Relaxed structures from a DFT study of the reaction O-H* + Ta(OEt)5 → O-Ta(OEt)4* + EtOH (first ligand exchange) on α-cristobalite SiO2(101) with 4.9 single silanols per nm²

They can include metastable forms, forms that only their symmetry keeps from distorting, and reference structures, such as a clean host or a free molecule. Many lattices were held, and may come from another functional. Learned potentials proposed many of the starting structures, and made any amorphous part.

A slab (10 C, 41 H, 69 O, 32 Si and 1 Ta atoms), relaxed in r2SCAN+rVV10 with the first 40 atoms held:
153
Lattice="12.8567 0 0 -2.0524 12.6918 0 0 0 27.5" pbc="T T F"
H 7.08 2.814 6
H 3.353 5.987 6
H -0.375 9.16 6
H 8.755 12.333 6
H 1.73 0.184 6.474
H 10.859 3.357 6.474
H 7.132 6.53 6.474
H 3.405 9.703 6.474
O 5.86 1.102 7.332
O 2.133 4.275 7.332
O 11.262 7.448 7.332
O 7.535 10.621 7.332
Si 6.589 2.542 7.355
Si 2.862 5.715 7.355
Si -0.866 8.888 7.355
Si 8.264 12.061 7.355
Si 2.254 0.295 7.843
O 9.267 0.518 7.773
Si 11.383 3.467 7.843
O 5.539 3.691 7.773
Si 7.656 6.64 7.843
O 1.812 6.864 7.773
Si 3.929 9.813 7.843
O 10.941 10.037 7.773
O 0 2.816 7.898
O 9.129 5.989 7.898
O 5.402 9.162 7.898
O 1.675 12.335 7.898
Si 5.232 0.017 8.345
O 2.383 1.84 8.29
Si 1.505 3.19 8.345
O 11.512 5.013 8.29
Si 10.634 6.363 8.345
O 7.785 8.186 8.29
Si 6.907 9.536 8.345
O 4.058 11.358 8.29
O 7.806 2.577 8.414
O 4.078 5.75 8.414
O 0.351 8.923 8.414
O 9.481 12.096 8.414
Si 10.777 11.238 8.848
Si 9.106 1.719 8.855
O 10.409 2.674 8.868
Si 5.377 4.896 8.866
O 6.688 5.84 8.866
Si 1.645 8.068 8.854
O 2.957 9.013 8.868
O -0.774 12.191 8.866
O 5.278 0.626 9.839
O 1.536 3.82 9.83
O 10.647 6.984 9.834
O 6.999 10.156 9.822
O 10.537 10.664 10.335
O 8.913 1.156 10.363
O 5.174 4.399 10.398
O 1.382 7.534 10.357
O 5.524 8.414 11.138
O 0.058 2.14 11.215
Si 6.298 9.836 11.23
O 1.716 11.635 11.193
Si 4.594 0.333 11.269
Si 0.863 3.548 11.265
O 9.226 5.283 11.262
Si 9.99 6.717 11.278
O 5.25 11.044 11.496
O 3.616 1.569 11.609
O -0.147 4.757 11.614
O 8.957 7.907 11.628
Si 9.364 1.326 11.909
Si 1.884 7.712 11.886
Si 11.034 10.854 11.862
Si 5.606 4.576 11.956
O 3.36 7.079 12.009
O -0.36 10.208 12.039
O 10.849 0.755 12.167
O 7.088 3.982 12.187
Si 4.874 7.526 12.347
O 2.001 9.259 12.349
O -1.684 12.417 12.256
O 5.748 0.269 12.413
Si 12.408 1.111 12.369
O 9.411 2.876 12.36
O 2.015 3.525 12.4
Si 8.646 4.298 12.419
O 11.155 6.74 12.398
O 7.412 9.865 12.402
Si 1.161 10.647 12.368
O 5.673 6.117 12.458
Si 5.044 12.119 12.68
O 8.329 0.462 12.82
Si 3.344 2.672 12.762
Si -0.384 5.879 12.76
Si 8.759 9.039 12.777
O 9.985 10.093 12.824
O 4.583 3.709 12.869
O 0.878 6.887 12.854
O 4.99 8.504 13.615
O -0.191 1.809 13.824
H 4.952 10.204 13.765
O 1.295 11.46 13.757
O 8.868 5.014 13.87
O 4.898 11.167 14.025
H 0.726 1.765 14.139
H 3.286 0.976 14.223
O 3.013 1.906 14.161
O -0.722 5.147 14.177
H 9.784 5.051 14.183
O 8.623 8.351 14.237
H -0.414 4.238 14.282
H 8.48 7.397 14.255
H 6.137 1.688 14.532
H 1.841 11.082 14.508
H 4.946 8.562 14.652
H 7.484 11.064 14.938
H 9.593 0.861 15.133
H 2.734 8.332 15.166
H 1.131 9.076 15.175
H 11.194 0.178 15.446
C 6.311 1.492 15.598
H 6.042 6.707 15.552
C 2.089 9.033 15.709
O 2.666 10.337 15.655
C 10.169 0.239 15.821
H 7.396 1.523 15.774
O 5.844 0.191 15.905
C 7.514 11.546 15.925
O 5.002 9.168 15.978
H 5.963 3.531 16.161
H 7.038 8.886 16.235
H 4.523 2.502 16.25
Ta 4.376 11.107 16.265
C 5.599 2.536 16.433
O 6.204 11.602 16.447
C 5.979 7.048 16.59
H 8.126 10.915 16.581
C 6.09 8.557 16.674
H 10.187 0.725 16.8
H 5.031 6.7 17.009
H 6.796 6.578 17.146
H 1.387 7.597 17.138
C 1.879 8.574 17.134
H 5.783 2.377 17.498
H 2.834 8.489 17.656
H 6.069 8.885 17.723
H 1.25 9.282 17.678
O 4.1 10.963 18.119
H 7.216 0.709 18.646
H 5.83 11.083 19.212
C 4.776 11.385 19.291
C 6.723 0.192 19.474
H 5.677 0.503 19.506
H 4.329 10.853 20.137
H 7.207 0.492 20.407

A slab (10 C, 41 H, 69 O, 32 Si and 1 Ta atoms), relaxed in r2SCAN+rVV10 with the first 40 atoms held:
153
Lattice="12.8567 0 0 -2.0524 12.6918 0 0 0 27.5" pbc="T T F"
H 7.08 2.814 6
H 3.353 5.987 6
H -0.375 9.16 6
H 8.755 12.333 6
H 1.73 0.184 6.474
H 10.859 3.357 6.474
H 7.132 6.53 6.474
H 3.405 9.703 6.474
O 5.86 1.102 7.332
O 2.133 4.275 7.332
O 11.262 7.448 7.332
O 7.535 10.621 7.332
Si 6.589 2.542 7.355
Si 2.862 5.715 7.355
Si -0.866 8.888 7.355
Si 8.264 12.061 7.355
Si 2.254 0.295 7.843
O 9.267 0.518 7.773
Si 11.383 3.467 7.843
O 5.539 3.691 7.773
Si 7.656 6.64 7.843
O 1.812 6.864 7.773
Si 3.929 9.813 7.843
O 10.941 10.037 7.773
O 0 2.816 7.898
O 9.129 5.989 7.898
O 5.402 9.162 7.898
O 1.675 12.335 7.898
Si 5.232 0.017 8.345
O 2.383 1.84 8.29
Si 1.505 3.19 8.345
O 11.512 5.013 8.29
Si 10.634 6.363 8.345
O 7.785 8.186 8.29
Si 6.907 9.536 8.345
O 4.058 11.358 8.29
O 7.806 2.577 8.414
O 4.078 5.75 8.414
O 0.351 8.923 8.414
O 9.481 12.096 8.414
Si 10.777 11.238 8.848
Si 9.107 1.718 8.857
O 10.408 2.676 8.866
Si 5.378 4.896 8.864
O 6.686 5.845 8.867
Si 1.643 8.067 8.851
O 2.958 9.008 8.869
O -0.774 12.191 8.867
O 5.273 0.62 9.841
O 1.54 3.828 9.825
O 10.652 6.987 9.832
O 6.992 10.157 9.825
O 1.357 7.526 10.347
O 10.541 10.657 10.334
O 8.925 1.153 10.361
O 5.184 4.394 10.395
O 0.084 2.116 11.191
O 9.227 5.283 11.249
O 5.511 8.455 11.174
Si 6.303 9.877 11.247
O 1.754 11.616 11.23
Si 4.622 0.325 11.288
Si 0.868 3.534 11.256
Si 9.997 6.713 11.275
O 5.265 11.074 11.535
O 3.62 1.553 11.622
O -0.16 4.726 11.612
O 8.964 7.899 11.635
Si 9.373 1.321 11.91
Si 5.619 4.567 11.95
O 3.358 7.041 11.937
Si 1.878 7.68 11.869
Si 11.052 10.838 11.858
O -0.34 10.192 12.021
O 10.866 0.755 12.162
O 7.102 3.985 12.195
O 9.435 2.879 12.343
Si 4.857 7.499 12.309
O -1.671 12.4 12.256
O 5.771 0.295 12.425
Si 12.427 1.099 12.354
O 2.023 3.523 12.388
Si 8.665 4.293 12.411
O 5.68 6.116 12.443
O 11.163 6.726 12.397
O 2.017 9.218 12.355
O 7.423 9.863 12.413
Si 1.181 10.614 12.38
O 8.346 0.481 12.83
Si 3.349 2.671 12.756
Si -0.384 5.851 12.756
O 0.89 6.845 12.846
Si 8.767 9.033 12.78
O 10.007 10.072 12.824
Si 5.052 12.118 12.768
O 4.592 3.707 12.862
H 4.753 9.314 13.622
O 4.891 8.346 13.712
O -0.15 1.814 13.798
O 1.285 11.378 13.797
O 8.904 5.011 13.862
H 0.769 1.763 14.107
O 4.896 11.242 14.095
O 2.997 1.94 14.17
H 9.821 5.01 14.175
O -0.726 5.12 14.174
H 8.595 7.371 14.246
O 8.601 8.336 14.237
H 3.371 1.058 14.32
H -0.418 4.209 14.273
H 6.073 1.987 14.492
H 1.879 11.031 14.514
H 7.495 11.629 14.748
H 9.511 1.397 15.141
H 5.211 8.796 15.343
H 11.144 0.772 15.408
H 2.876 8.346 15.461
H 1.268 9.072 15.458
C 6.201 1.769 15.56
O 2.805 10.39 15.717
O 5.722 0.448 15.798
C 10.118 0.751 15.781
H 7.276 1.796 15.783
C 7.528 12.027 15.772
H 6.544 6.96 15.983
C 2.248 9.101 15.95
Ta 4.425 11.432 16.075
H 4.38 2.743 16.176
H 5.816 3.782 16.176
O 5.268 9.33 16.165
O 6.231 11.99 16.326
C 5.448 2.776 16.401
H 7.332 9.291 16.394
H 8.184 11.377 16.366
H 10.106 1.155 16.797
C 6.441 8.908 16.898
C 6.478 7.401 16.983
C 2.107 8.809 17.427
H 5.592 2.58 17.466
H 5.586 7.011 17.478
H 7.358 7.081 17.546
H 1.643 7.829 17.566
H 3.083 8.812 17.917
H 6.353 9.373 17.882
H 1.482 9.564 17.911
O 4.268 11.289 17.973
H 7.196 1.085 18.555
H 6.061 11.522 18.937
C 4.99 11.705 19.108
C 6.814 0.485 19.386
H 5.748 0.692 19.504
H 4.671 11.095 19.963
H 7.333 0.788 20.299

A slab (10 C, 41 H, 69 O, 32 Si and 1 Ta atoms), relaxed in r2SCAN+rVV10 with the first 40 atoms held:
153
Lattice="12.8567 0 0 -2.0524 12.6918 0 0 0 27.5" pbc="T T F"
H 7.08 2.814 6
H 3.353 5.987 6
H -0.375 9.16 6
H 8.755 12.333 6
H 1.73 0.184 6.474
H 10.859 3.357 6.474
H 7.132 6.53 6.474
H 3.405 9.703 6.474
O 5.86 1.102 7.332
O 2.133 4.275 7.332
O 11.262 7.448 7.332
O 7.535 10.621 7.332
Si 6.589 2.542 7.355
Si 2.862 5.715 7.355
Si -0.866 8.888 7.355
Si 8.264 12.061 7.355
Si 2.254 0.295 7.843
O 9.267 0.518 7.773
Si 11.383 3.467 7.843
O 5.539 3.691 7.773
Si 7.656 6.64 7.843
O 1.812 6.864 7.773
Si 3.929 9.813 7.843
O 10.941 10.037 7.773
O 0 2.816 7.898
O 9.129 5.989 7.898
O 5.402 9.162 7.898
O 1.675 12.335 7.898
Si 5.232 0.017 8.345
O 2.383 1.84 8.29
Si 1.505 3.19 8.345
O 11.512 5.013 8.29
Si 10.634 6.363 8.345
O 7.785 8.186 8.29
Si 6.907 9.536 8.345
O 4.058 11.358 8.29
O 7.806 2.577 8.414
O 4.078 5.75 8.414
O 0.351 8.923 8.414
O 9.481 12.096 8.414
Si 10.776 11.238 8.849
Si 9.106 1.72 8.854
O 10.409 2.674 8.867
Si 5.377 4.896 8.867
O 6.687 5.84 8.865
Si 1.646 8.068 8.854
O 2.957 9.014 8.867
O -0.775 12.191 8.865
O 5.28 0.632 9.837
O 1.528 3.818 9.83
O 10.654 6.986 9.832
O 6.992 10.155 9.824
O 10.536 10.664 10.336
O 8.913 1.159 10.36
O 5.173 4.401 10.399
O 1.396 7.528 10.356
O 0.053 2.145 11.23
O 5.522 8.422 11.157
Si 6.303 9.842 11.239
O 1.711 11.644 11.177
Si 4.593 0.338 11.265
Si 0.857 3.553 11.268
O 9.216 5.295 11.252
Si 9.988 6.723 11.272
O 5.261 11.053 11.513
O 3.616 1.576 11.607
O -0.151 4.765 11.615
O 8.957 7.916 11.614
Si 9.364 1.342 11.905
Si 1.889 7.719 11.886
Si 11.035 10.853 11.863
Si 5.604 4.575 11.957
O 3.364 7.09 12.037
O -0.356 10.213 12.034
O 10.842 0.757 12.168
O 7.087 3.98 12.186
O 9.423 2.894 12.345
O 2.003 9.269 12.335
O -1.691 12.417 12.257
O 5.743 0.266 12.413
Si 12.4 1.11 12.379
O 2.014 3.538 12.397
Si 8.645 4.307 12.411
O 11.148 6.744 12.399
Si 4.883 7.529 12.366
O 7.422 9.871 12.404
Si 1.164 10.658 12.357
O 5.677 6.116 12.46
Si 5.048 12.135 12.689
O 8.316 0.498 12.817
Si 3.335 2.676 12.762
Si -0.386 5.889 12.759
O 0.874 6.898 12.85
Si 8.764 9.036 12.775
O 9.996 10.082 12.827
O 4.579 3.71 12.87
O 5.02 8.502 13.638
O 1.313 11.473 13.743
O -0.207 1.798 13.84
H 5.018 10.243 13.817
O 8.866 5.028 13.861
O 4.933 11.205 14.052
H 3.272 0.983 14.226
H 0.708 1.754 14.159
O 2.985 1.909 14.155
H 9.78 5.055 14.182
O -0.719 5.163 14.182
H 8.499 7.371 14.234
O 8.625 8.328 14.226
H -0.405 4.257 14.294
H 5.82 1.7 14.453
H 1.832 11.059 14.5
H 4.987 8.555 14.659
H 7.785 12.356 14.675
H 2.611 8.413 14.821
H 0.247 9.274 14.886
H 8.079 10.674 15.145
H 8.126 1.479 15.389
C 5.97 1.564 15.531
C 8.195 11.713 15.457
H 6.257 6.879 15.629
O 2.679 10.313 15.617
H 9.263 11.927 15.553
H 7.461 3.097 15.669
C 2.24 8.956 15.7
H 0.439 7.805 15.847
C 0.731 8.856 15.773
O 5.75 0.204 15.852
C 7.354 2.038 15.924
H 5.198 2.155 16.038
O 5.066 9.262 16.009
Ta 4.358 11.165 16.273
H 7.104 9.112 16.352
H 2.698 8.489 16.579
H 0.346 9.385 16.65
C 6.147 7.212 16.666
O 6.11 11.717 16.677
C 6.159 8.725 16.752
C 7.489 11.952 16.776
H 7.519 1.915 16.997
H 9.683 0.3 17.104
H 5.212 6.805 17.06
H 6.977 6.791 17.242
H 7.898 11.3 17.559
H 6.076 9.05 17.798
H 1.863 10.418 18.13
O 3.846 10.956 18.076
H 3.275 8.457 18.84
C 2.714 10.54 18.812
C 3.01 9.249 19.546
H 2.462 11.337 19.522
H 2.134 8.926 20.115
H 3.844 9.383 20.239

A slab (10 C, 41 H, 69 O, 32 Si and 1 Ta atoms), relaxed in r2SCAN+rVV10 with the first 40 atoms held:
153
Lattice="12.8567 0 0 -2.0524 12.6918 0 0 0 27.5" pbc="T T F"
H 7.08 2.814 6
H 3.353 5.987 6
H -0.375 9.16 6
H 8.755 12.333 6
H 1.73 0.184 6.474
H 10.859 3.357 6.474
H 7.132 6.53 6.474
H 3.405 9.703 6.474
O 5.86 1.102 7.332
O 2.133 4.275 7.332
O 11.262 7.448 7.332
O 7.535 10.621 7.332
Si 6.589 2.542 7.355
Si 2.862 5.715 7.355
Si -0.866 8.888 7.355
Si 8.264 12.061 7.355
Si 2.254 0.295 7.843
O 9.267 0.518 7.773
Si 11.383 3.467 7.843
O 5.539 3.691 7.773
Si 7.656 6.64 7.843
O 1.812 6.864 7.773
Si 3.929 9.813 7.843
O 10.941 10.037 7.773
O 0 2.816 7.898
O 9.129 5.989 7.898
O 5.402 9.162 7.898
O 1.675 12.335 7.898
Si 5.232 0.017 8.345
O 2.383 1.84 8.29
Si 1.505 3.19 8.345
O 11.512 5.013 8.29
Si 10.634 6.363 8.345
O 7.785 8.186 8.29
Si 6.907 9.536 8.345
O 4.058 11.358 8.29
O 7.806 2.577 8.414
O 4.078 5.75 8.414
O 0.351 8.923 8.414
O 9.481 12.096 8.414
Si 10.776 11.238 8.848
Si 9.106 1.719 8.855
O 10.409 2.675 8.867
Si 5.377 4.897 8.867
O 6.688 5.841 8.865
Si 1.645 8.067 8.854
O 2.957 9.013 8.867
O -0.775 12.191 8.865
O 5.277 0.629 9.837
O 1.535 3.824 9.827
O 10.646 6.987 9.833
O 6.996 10.153 9.824
O 10.536 10.662 10.334
O 8.919 1.156 10.363
O 5.176 4.405 10.401
O 1.385 7.529 10.355
O 0.054 2.151 11.213
O 5.518 8.425 11.158
Si 6.298 9.845 11.236
O 1.715 11.642 11.194
Si 4.591 0.34 11.267
Si 0.86 3.557 11.262
O 9.215 5.299 11.262
Si 9.987 6.728 11.277
O 5.255 11.06 11.494
O 3.613 1.578 11.604
O -0.147 4.769 11.609
O 8.959 7.923 11.628
Si 9.369 1.337 11.909
Si 1.884 7.714 11.884
Si 11.036 10.859 11.859
Si 5.605 4.581 11.96
O 3.359 7.081 12.014
O -0.359 10.211 12.034
O 10.852 0.764 12.175
O 7.087 3.988 12.193
O -1.68 12.425 12.242
O 9.417 2.889 12.348
O 2.003 9.264 12.337
O 5.748 0.281 12.409
Si 12.413 1.118 12.367
O 2.013 3.536 12.396
Si 8.646 4.307 12.419
O 11.152 6.748 12.398
Si 4.87 7.53 12.361
O 7.411 9.876 12.407
Si 1.16 10.651 12.367
O 5.671 6.122 12.466
Si 5.047 12.137 12.676
O 8.329 0.481 12.82
Si 3.339 2.678 12.758
Si -0.387 5.887 12.758
Si 8.76 9.052 12.78
O 9.985 10.107 12.826
O 4.58 3.711 12.87
O 0.874 6.896 12.854
O 4.974 8.508 13.632
O -0.173 1.812 13.821
H 4.953 10.228 13.781
O 1.292 11.456 13.759
O 8.872 5.018 13.873
O 4.905 11.192 14.025
H 0.746 1.767 14.13
H 3.291 0.991 14.235
O 2.993 1.911 14.154
H 9.788 5.049 14.186
O -0.727 5.153 14.174
O 8.625 8.363 14.24
H -0.406 4.249 14.288
H 8.495 7.407 14.263
H 6.159 1.725 14.478
H 1.845 11.086 14.511
H 4.953 8.561 14.654
H 1.468 8.889 14.948
H 7.513 11.245 14.934
H 9.566 1.039 15.165
H 11.175 0.386 15.494
C 6.311 1.545 15.551
H 6.228 6.862 15.571
H 7.392 1.575 15.746
O 2.689 10.382 15.652
C 2.075 9.106 15.835
O 5.833 0.251 15.87
C 10.144 0.419 15.855
H 2.861 8.345 15.9
C 7.52 11.712 15.929
O 5.052 9.256 16.006
H 5.964 3.596 16.067
H 4.517 2.575 16.152
H 7.099 9.082 16.278
Ta 4.388 11.176 16.258
C 5.589 2.608 16.352
O 6.202 11.727 16.435
C 6.14 7.19 16.612
H 8.14 11.086 16.584
C 6.166 8.702 16.708
H 10.136 0.892 16.84
H 5.211 6.787 17.023
H 0.434 9.864 17.01
C 1.215 9.103 17.08
H 6.978 6.761 17.169
H 0.737 8.127 17.2
H 5.754 2.469 17.423
H 6.12 9.018 17.759
H 1.822 9.309 17.965
O 4.099 11.046 18.114
H 7.182 0.818 18.591
H 5.813 11.215 19.226
C 4.756 11.507 19.282
C 6.683 0.316 19.424
H 5.633 0.616 19.434
H 4.304 10.992 20.138
H 7.15 0.647 20.356

A slab (10 C, 41 H, 69 O, 32 Si and 1 Ta atoms), relaxed in r2SCAN+rVV10 with the first 40 atoms held:
153
Lattice="12.8567 0 0 -2.0524 12.6918 0 0 0 27.5" pbc="T T F"
H 7.08 2.814 6
H 3.353 5.987 6
H -0.375 9.16 6
H 8.755 12.333 6
H 1.73 0.184 6.474
H 10.859 3.357 6.474
H 7.132 6.53 6.474
H 3.405 9.703 6.474
O 5.86 1.102 7.332
O 2.133 4.275 7.332
O 11.262 7.448 7.332
O 7.535 10.621 7.332
Si 6.589 2.542 7.355
Si 2.862 5.715 7.355
Si -0.866 8.888 7.355
Si 8.264 12.061 7.355
Si 2.254 0.295 7.843
O 9.267 0.518 7.773
Si 11.383 3.467 7.843
O 5.539 3.691 7.773
Si 7.656 6.64 7.843
O 1.812 6.864 7.773
Si 3.929 9.813 7.843
O 10.941 10.037 7.773
O 0 2.816 7.898
O 9.129 5.989 7.898
O 5.402 9.162 7.898
O 1.675 12.335 7.898
Si 5.232 0.017 8.345
O 2.383 1.84 8.29
Si 1.505 3.19 8.345
O 11.512 5.013 8.29
Si 10.634 6.363 8.345
O 7.785 8.186 8.29
Si 6.907 9.536 8.345
O 4.058 11.358 8.29
O 7.806 2.577 8.414
O 4.078 5.75 8.414
O 0.351 8.923 8.414
O 9.481 12.096 8.414
Si 9.106 1.72 8.854
O 10.408 2.675 8.866
Si 5.378 4.894 8.857
O 6.682 5.846 8.866
Si 1.65 8.07 8.86
O 2.959 9.016 8.864
Si 10.775 11.236 8.853
O -0.776 12.19 8.866
O 5.275 0.628 9.839
O 1.517 3.817 9.831
O 10.658 6.994 9.826
O 6.961 10.175 9.818
O 10.525 10.658 10.339
O 8.91 1.162 10.36
O 5.182 4.348 10.368
O 1.444 7.548 10.378
O 0.037 2.151 11.241
O 9.175 5.317 11.217
O 5.468 8.483 11.177
Si 6.26 9.899 11.232
O 1.689 11.66 11.185
Si 4.574 0.353 11.267
Si 0.838 3.562 11.269
Si 9.966 6.735 11.253
O 5.232 11.105 11.534
O 3.603 1.603 11.588
O -0.163 4.785 11.604
O 8.938 7.937 11.574
Si 9.356 1.364 11.904
Si 5.612 4.548 11.919
Si 1.882 7.764 11.926
Si 11.014 10.843 11.872
O -0.374 10.219 12.05
O 10.825 0.763 12.174
O 7.089 3.958 12.191
O 3.362 7.159 12.162
O 9.447 2.923 12.316
O 5.71 6.11 12.333
O -1.727 12.408 12.262
O 5.714 0.294 12.426
Si 12.384 1.111 12.389
O 1.994 3.555 12.399
Si 8.645 4.321 12.39
O 11.113 6.751 12.394
Si 4.914 7.512 12.36
O 1.988 9.313 12.373
O 7.389 9.909 12.387
Si 1.136 10.701 12.39
Si -0.409 5.907 12.749
Si 8.713 9.044 12.738
Si 5.03 12.188 12.719
O 8.292 0.557 12.824
Si 3.32 2.694 12.751
O 4.555 3.744 12.843
O 0.841 6.928 12.846
O 9.975 10.048 12.831
O -0.217 1.793 13.848
O 8.899 5.066 13.823
O 5.155 8.304 13.778
O 1.248 11.538 13.753
H 4.91 10.325 13.978
O 2.982 1.928 14.144
H 6.06 8.268 14.127
O 8.363 8.282 14.137
O 4.958 11.293 14.105
H 3.295 1.011 14.225
H 0.694 1.731 14.176
H 5.93 2.159 14.206
H 9.805 5.008 14.165
O -0.755 5.179 14.167
H 8.648 7.361 14.216
H -0.387 4.3 14.318
H 1.875 11.266 14.532
H 8.122 12.333 14.617
H 7.637 10.686 15.055
H 1.467 9.233 15.166
C 5.984 2.034 15.293
H 8.146 2.099 15.336
C 8.158 11.58 15.408
O 5.811 0.664 15.589
H 7.34 3.665 15.563
O 2.71 10.791 15.635
H 9.204 11.319 15.595
H 5.133 2.582 15.72
H 3.091 8.761 15.672
C 7.294 2.599 15.803
C 2.271 9.458 15.88
Ta 4.389 11.712 16.328
H 5.134 7.95 16.367
O 6.155 12.43 16.458
H 7.489 8.795 16.685
O 5.063 9.962 16.713
C 7.5 12.093 16.674
H 7.387 2.476 16.885
H 10.074 0.298 17.035
H 3.584 0.596 17.187
C 5.382 8.673 17.156
C 1.761 9.284 17.295
H 1.439 8.25 17.456
C 6.846 8.547 17.533
H 0.908 9.943 17.477
H 7.559 11.333 17.465
H 7.064 7.52 17.842
H 4.747 8.434 18.022
H 2.539 9.528 18.022
O 3.762 12.049 18.082
C 3.691 0.51 18.272
H 5.659 1.396 18.335
H 7.089 9.213 18.364
H 1.135 12.29 18.598
C 5.156 0.474 18.657
H 3.199 1.366 18.742
H 5.269 0.395 19.744

A slab (10 C, 41 H, 69 O, 32 Si and 1 Ta atoms), relaxed in r2SCAN+rVV10 with the first 40 atoms held:
153
Lattice="12.8567 0 0 -2.0524 12.6918 0 0 0 27.5" pbc="T T F"
H 7.08 2.814 6
H 3.353 5.987 6
H -0.375 9.16 6
H 8.755 12.333 6
H 1.73 0.184 6.474
H 10.859 3.357 6.474
H 7.132 6.53 6.474
H 3.405 9.703 6.474
O 5.86 1.102 7.332
O 2.133 4.275 7.332
O 11.262 7.448 7.332
O 7.535 10.621 7.332
Si 6.589 2.542 7.355
Si 2.862 5.715 7.355
Si -0.866 8.888 7.355
Si 8.264 12.061 7.355
Si 2.254 0.294 7.843
O 9.266 0.518 7.774
Si 11.383 3.467 7.843
O 5.539 3.691 7.774
Si 7.656 6.64 7.843
O 1.812 6.864 7.774
Si 3.929 9.813 7.843
O 10.942 10.037 7.774
O 0 2.816 7.898
O 9.129 5.989 7.898
O 5.402 9.162 7.898
O 1.675 12.335 7.898
Si 5.232 0.017 8.345
O 2.383 1.84 8.29
Si 1.505 3.19 8.345
O 11.512 5.013 8.29
Si 10.634 6.363 8.345
O 7.785 8.186 8.29
Si 6.907 9.536 8.345
O 4.058 11.358 8.29
O 7.806 2.577 8.414
O 4.078 5.75 8.414
O 0.351 8.923 8.414
O 9.48 12.096 8.414
Si 5.381 4.897 8.849
Si 10.773 11.235 8.85
Si 9.107 1.72 8.852
O 10.408 2.676 8.867
O 6.684 5.85 8.865
Si 1.649 8.068 8.858
O 2.958 9.017 8.866
O -0.776 12.188 8.869
O 5.247 0.631 9.838
O 1.532 3.789 9.848
O 10.668 6.999 9.825
O 6.959 10.181 9.82
O 10.503 10.641 10.325
O 8.92 1.148 10.354
O 5.198 4.349 10.356
O 1.445 7.525 10.368
O 9.231 5.299 11.224
O 5.484 8.489 11.178
Si 6.279 9.9 11.246
O 1.715 11.658 11.239
Si 4.569 0.368 11.282
O 0.057 2.129 11.273
Si 0.872 3.53 11.298
Si 10 6.726 11.26
O 3.608 1.615 11.633
O -0.128 4.76 11.629
O 8.957 7.912 11.596
O 5.245 11.094 11.579
Si 11.038 10.806 11.843
Si 9.393 1.34 11.891
Si 5.661 4.565 11.891
Si 1.916 7.729 11.907
O -0.354 10.155 11.954
O 7.133 3.951 12.145
O 3.396 7.113 12.113
O 10.852 0.714 12.155
O -1.683 12.367 12.237
O 9.493 2.898 12.303
O 5.779 6.125 12.304
Si 4.937 7.5 12.347
O 2.027 9.279 12.348
O 5.74 0.338 12.405
Si 12.412 1.057 12.391
Si 8.687 4.294 12.381
O 11.154 6.746 12.393
O 7.417 9.902 12.396
Si 1.134 10.64 12.379
O 2.004 3.507 12.455
Si 8.739 9.033 12.746
Si 5.036 12.218 12.719
O 8.325 0.552 12.821
Si 3.38 2.72 12.802
O 4.597 3.792 12.819
Si -0.374 5.896 12.757
O 0.887 6.902 12.849
O 10.008 10.03 12.828
O 8.922 5.001 13.836
O 5.131 8.276 13.778
O 1.099 11.381 13.79
O -0.216 1.682 13.88
H 6.217 2.454 14.036
H 4.872 10.435 14.103
H 0.671 1.564 14.247
H 9.834 4.965 14.164
O -0.741 5.195 14.185
H 6.013 8.206 14.174
O 8.405 8.3 14.163
O 4.902 11.408 14.151
O 3.172 2.045 14.253
H 8.709 7.389 14.265
H -0.287 4.375 14.406
H 1.761 11.332 14.536
H 3.901 1.525 14.646
C 6.373 2.199 15.087
H 9.511 1.051 15.175
H 7.45 2.062 15.24
H 7.625 11.992 15.311
O 5.707 0.967 15.353
H 1.749 9.303 15.472
H 6.756 9.758 15.594
H 6.384 4.24 15.749
H 4.791 3.466 15.848
C 9.432 0.21 15.877
O 2.634 11.119 15.853
C 5.863 3.306 15.986
O 8.104 0.13 16.338
C 2.119 9.874 16.334
Ta 4.295 12.071 16.319
H 5.562 7.708 16.455
H 11.419 0.484 16.646
C 6.341 9.717 16.613
O 5.077 10.325 16.643
H 2.941 9.308 16.787
H 0.191 10.682 16.855
C 10.396 0.408 17.027
H 6.047 3.063 17.036
H 7.238 7.803 17.046
C 6.253 8.278 17.083
C 1.004 10.125 17.326
H 7.039 10.282 17.251
H 10.158 1.326 17.57
H 0.605 9.176 17.696
H 8.295 12.262 17.729
H 5.884 8.235 18.111
O 3.864 12.549 18.089
H 1.374 10.703 18.176
H 7.479 0.886 18.929
C 6.671 0.207 19.236
H 5.868 11.142 19.238
H 6.005 0.751 19.914
C 5.189 11.67 19.912
H 4.389 10.983 20.199
H 5.742 11.957 20.811
